wurtzite SeZn [P6_3mc, no. 186] ([11-20], [1-100] shear strain component = +5.4%) was studied in Stillinger-Weber (force field), where its ΔE vs. the undeformed cell equals 5.826 meV/atom and its tangential stress equals 1.552 GPa. ordered Mg0.5Zn0.5O [Pmn2_1, no. 31] (ε_biax = -0.8% in the (001) plane) was studied in GGA-PBEsol, where its ΔE vs. the undeformed cell equals 0.766 meV/atom and its average in-plane normal stress (+ tensile, − compressive) equals -1.022 GPa. AcCsSeTe [R3m, no. 160] (uniaxial [0001] strain of -2.4%) was studied in r2SCAN+D3(BJ)-ATM, where its ΔE vs. the undeformed cell equals 2.658 meV/atom and its σ (uniaxial, tension positive) equals -0.830 GPa. ordered W0.5Mo0.5O3 [R3m, no. 160] (uniaxial [0001] strain of +2%) was studied in AM05, where its ΔE vs. the undeformed cell equals 2.249 meV/atom and its σ (uniaxial, tension positive) equals 2.869 GPa. ordered NbAs0.125P0.875 [Cmm2, no. 35] (ε_biax = -0.8% in the (010) plane) was studied in MACE-MPA-0 (machine-learned potential), where its ΔE vs. the undeformed cell equals 2.274 meV/atom and its average in-plane normal stress (+ tensile, − compressive) equals -2.906 GPa. VIr2Zn [P4/mmm] (+2% biaxial strain in the (001) plane, other dimensions held) was studied in PET-OMat-S (machine-learned potential), where its ΔE vs. the undeformed cell equals 16.69 meV/atom and its average in-plane normal stress (+ tensile, − compressive) equals 8.964 GPa. Within SevenNet-0 (machine-learned potential), Al4CdP4Te [R3m, no. 160] (uniaxial [11-20] strain of -2%) is found to have a ΔE vs. the undeformed cell of 2.131 meV/atom and a σ (uniaxial, tension positive) of -1.452 GPa. Within GGA-PBEsol, Cd2MgO6W [R3, no. 146] ([0001], [11-20] shear strain component = +4.5%) is found to have a ΔE vs. the undeformed cell of 4.803 meV/atom and a tangential stress of 2.948 GPa.